Simulation summary

Q: What does DFT-r2SCAN give for MnGe2O5 in No. 2 (in the HgGe2O5 lattice)?
A: The electron band mass is 0.28 mₑ.

Task: estimate the DFT-PBEsol result for InB2Al4N7 in R3m.
Answer: electron band mass 0.54 mₑ

Task: estimate the DFT-HSE06 result for PbSnS2 in No. 38 ((001)-plane biaxial strain: -1%).
Answer: electron band mass 0.21 mₑ

Q: What does PBEsol+D3(BJ) give for Cs2ZnSi in No. 63 ((001)-plane biaxial strain: -3%)?
A: The electron band mass is 0.46 mₑ.

Task: estimate the MS1 result for ytterbium oxide chloride in No. 166 (uniaxially strained by -3% along [11-20], zero transverse strain).
Answer: electron band mass 1.19 mₑ

Task: estimate the HSE12 result for C9H3Cl2NO2S in No. 15.
Answer: electron band mass 4.71 mₑ

Q: What does mTASK give for Pb3Hg2SSe4 in R3m?
A: The electron band mass is 0.17 mₑ.

Q: What does BLYP give for Ba2BiTaO6 in No. 12?
A: The electron band mass is 0.48 mₑ.